First-principles data

rVV10 gives the Hf3NbN4 (100) surface (C2/m) (slab thickness = 15.5 Å) a calculated band gap of 0.00 eV. HSE06@PBE predicts that W3S5Te (Cm) has a calculated band gap of 1.30 eV. r2SCAN+SOC gives the ordered In0.5Ga0.5Te (11-20) surface (R-3m) (slab thickness = 4.2 Å) a calculated band gap of 0.63 eV. HSE06@PBE predicts that the AlGa2PAs2 (100) surface (Imm2) (slab thickness = 4.0 Å) has a calculated band gap of 2.57 eV.